CsSrBr3 (cesium strontium bromide) (space group R-3), (10-11) facet, 13.4-Å-thick slab
functional: BLYP
electron affinity χ: 1.04 eV

Li4OBr2 (space group I4/mmm), (100) facet, 9.7-Å-thick slab
functional: r²SCAN+D3(BJ)-ATM
electron affinity χ: 1.41 eV

SrSbS2I (space group P21/m), (110) surface, 8.4 Å film
functional: SOGGA
electron affinity χ: 3.86 eV

HgCs2ClBr3 (space group Immm), (100) facet, 8.2-Å-thick slab
functional: DFT (r2SCAN)
electron affinity χ: 3.79 eV

AuAlS2 (gold aluminum sulfide) (space group P2/c), (010) facet, 3.5-Å-thick slab
functional: hybrid DFT (HSE06)
electron affinity χ: 3.11 eV

SnW2S4Se2, nanosheet
functional: r²SCAN+rVV10
remark: doubtful
electron affinity χ: 5.24 eV

Ni2PtF8 (nickel platinum fluoride) (space group C2/m), (001) facet, 8.3-Å-thick slab
functional: DFT (r2SCAN)
remark: not the ground state
electron affinity χ: 5.56 eV

Sn5HgSe6 (tin mercury selenide) (space group C2/m), (010) facet, 12.5-Å-thick slab
functional: HSEsol
remark: doubtful: this k-mesh is coarse for a metal
electron affinity χ: 3.86 eV

BiAsSe3, neutral V_Se (next to 3 Bi) in a sheet, calculated in a cell of 45 atoms
functional: hybrid DFT (HSE06)
electron affinity χ: 4.67 eV

4H-silver monoiodide, nanosheet, 2 monolayers
functional: optPBE-vdW
electron affinity χ: 4.07 eV

TiBa2S3Se (space group Immm), (010) facet, 4.9-Å-thick slab
functional: HISS
electron affinity χ: 2.90 eV

Pb2O3 (space group Pnma), (001) surface, 11.7 Å film
functional: DFT (PBEsol)
remark: doubtful: the cells may differ in a second way, such as a distortion that only some of them made, so their differences needn't come from the stated change
electron affinity χ: 4.13 eV

NiWO4 (space group P21/c), (001) surface, 10.0 Å film
functional: PBEsol+U
electron affinity χ: 4.86 eV

SrTl2O2 (strontium thallium oxide) (space group R-3m), nanosheet, 3 monolayers
functional: vdW-DF3-opt2
electron affinity χ: 3.38 eV

InSiO3 (space group P-31m), (11-20) surface, 7.1 Å film
functional: DFT-LDA
electron affinity χ: 5.06 eV

ZrS2Br2, Cl_Br in a sheet, doped with 3.57% chlorine
functional: DFT (r2SCAN)
remark: doubtful: the result may have an error that comes from the set-up or the analysis
electron affinity χ: 4.56 eV

ZrRb2Cl2I4 (space group C2/m), (001) facet, 6.4-Å-thick slab
functional: r²SCAN+rVV10
electron affinity χ: 3.82 eV

BaCF (space group C2/m), (010) facet, 4.3-Å-thick slab
functional: PBEsol+D3
electron affinity χ: 0.84 eV

ordered MoSSe0.5Te0.5 (space group Pm), nanosheet, 1-layer
functional: HSE06+D3(BJ)
remark: doubtful
electron affinity χ: 3.62 eV

Cu2TeBr6 (space group R-3), nanosheet, 2 monolayers
functional: rVV10
electron affinity χ: 4.90 eV

LiH2N, neutral V_H in a sheet, calculated in a cell of 48 atoms
functional: DFT (r2SCAN)
electron affinity χ: 3.16 eV

ordered Cd0.2Zn0.8Se0.6Te0.4 (space group Imm2), (010) facet, 4.2-Å-thick slab
functional: DFT (r2SCAN)
electron affinity χ: 3.24 eV

HfZr3S8 (space group R-3m), sheet, 3 layers
functional: r²SCAN+D3(BJ)
electron affinity χ: 5.42 eV

HgRb2GeSe4 (space group I-4), (100) facet, 15.5-Å-thick slab
functional: DFT-LDA
electron affinity χ: 4.15 eV